- F3RbV (space group Pm-3m): GGA-PBE calculated energy band gap 1.69 eV
- Ba2YInS5 (space group Cmc21): HSE06 calculated minimum vertical gap between the valence and conduction bands 2.71 eV
- LiSr2GaGe2 (space group Fmmm): r²SCAN V/N 25.3 Å3/atom
- LiVN2 (space group R-3m): r2SCAN+rVV10 enthalpy of formation -0.98 eV/atom